Computed values

Calculations on Sr2MgH6 [P-3m1] with RPA@r²SCAN yield a formation energy of -0.5 eV/atom.
With DFT (PBEsol), we obtain for Cd4SeTe3 [No. 160] a formation energy of -0.4 eV/atom.
Calculations on Pd2AgGa [P4/mmm] with SevenNet-l3i5 (machine-learned potential) yield a formation energy of -0.5 eV/atom.
With DFT (r2SCAN), we obtain for Sn4Ir4MgLi [No. 11] ((2,2) superlattice) a formation energy of -0.4 eV/atom.
With PET-OMat-S (machine-learned potential), we obtain for CeAuGe [P63mc] a formation energy of -0.8 eV/atom.
With vdW-DF-cx, we obtain for Sr2BaTeSeS [No. 1] ((1,1) superlattice) (remark: doubtful: it includes the strain energy of another functional's geometry) a formation energy of -2.2 eV/atom.
Calculations on AuBaSi [No. 187] with r²SCAN+D3(BJ) (remark: doubtful: it includes the strain energy of another functional's geometry) yield a formation energy of -0.6 eV/atom.
With SevenNet-0 (machine-learned potential), we obtain for TiZrNb2Si4 [No. 6] a formation energy of -0.8 eV/atom.
Calculations on IrNiGe2 [No. 26] ((1,1) superlattice) with hybrid DFT (HSE06) (remark: doubtful: it includes the strain energy of another functional's geometry) yield a formation energy of -0.4 eV/atom.
Calculations on Sn2Ir [No. 225] with hybrid DFT (HSE06) (remark: doubtful: it includes the strain energy of another functional's geometry) yield a formation energy of -0.4 eV/atom.
Calculations on CoPt3Fe2 [No. 123] with r²SCAN+rVV10 (remark: doubtful: it includes the strain energy of another functional's geometry) yield a formation energy of -0.3 eV/atom.
With optB88-vdW, we obtain for Al2CuTi2 [No. 107] (remark: doubtful: it includes the strain energy of another functional's geometry) a formation energy of -0.4 eV/atom.
Calculations on GaAlAu2Ba [No. 25] ((1,1) superlattice) with DFT (PBEsol) yield a formation energy of -0.6 eV/atom.
With MACE-MPA-0 (machine-learned potential), we obtain for Au2TaMg [No. 123] a formation energy of -0.3 eV/atom.
With PET-OMat-S (machine-learned potential), we obtain for NiCoPt6Fe4 [No. 123] ((1,1) superlattice) a formation energy of -0.2 eV/atom.
Calculations on PtW [No. 51] with SevenNet-0 (machine-learned potential) yield a formation energy of -0.4 eV/atom.
Calculations on Cu2LaCaGe4 [No. 38] with WC (remark: doubtful: it includes the strain energy of another functional's geometry) yield a formation energy of -0.5 eV/atom.
With PET-MAD-S 1.6 (machine-learned potential), we obtain for AuAgKFrTe2 [No. 156] ((1,1) superlattice) a formation energy of -0.7 eV/atom.
Calculations on Pb2SeS [No. 166] ((2,2) superlattice) with DFT (PBEsol) yield a formation energy of -0.6 eV/atom.
With DFT-LDA, we obtain for a sheet of Mn2SSe2 a formation energy of -0.3 eV/atom.
Calculations on Al2Ti2PtRh2 [No. 11] ((2,2) superlattice) with DFT-LDA (remark: doubtful: it includes the strain energy of another functional's geometry) yield a formation energy of -0.8 eV/atom.
Calculations on Ru2V3Nb3 [No. 12] ((2,2) superlattice) with OFR2 (remark: doubtful: it includes the strain energy of another functional's geometry) yield a formation energy of -0.2 eV/atom.
With DFT (PBEsol), we obtain for ZnTi2N [No. 166] a formation energy of -1.2 eV/atom.
Calculations on Co2TiAsP [No. 156] ((1,1) superlattice) with SevenNet-l3i5 (machine-learned potential) yield a formation energy of -0.7 eV/atom.
Calculations on zeta-Ta4C3 with hybrid DFT (HSE06) yield a formation energy of -0.8 eV/atom.
Calculations on Sn2Sr3Ba3O2 [No. 166] ((1,1) superlattice) with BEEF-vdW yield a formation energy of -1.5 eV/atom.
With MACE-MPA-0 (machine-learned potential), we obtain for CaMgLa2Ga8 [P-4m2] (2 + 2 superlattice) a formation energy of -0.4 eV/atom.
With optB88-vdW, we obtain for Sr2AgHgBi2 [P3m1] (1 + 1 superlattice) (remark: doubtful: it includes the strain energy of another functional's geometry) a formation energy of -0.6 eV/atom.
With MS-PBEl, we obtain for SiGeSe2S2 [P1] (1 + 1 superlattice) (remark: doubtful: it includes the strain energy of another functional's geometry) a formation energy of -0.4 eV/atom.
Calculations on AlCrVNb [No. 40] with SevenNet-0 (machine-learned potential) yield a formation energy of -0.2 eV/atom.
With DFT (PBEsol), we obtain for Zn2Mg2SSe3 [No. 8] a formation energy of -1.0 eV/atom.
Calculations on WVB4 [No. 47] ((1,1) superlattice) with DFT (r2SCAN) yield a formation energy of -0.4 eV/atom.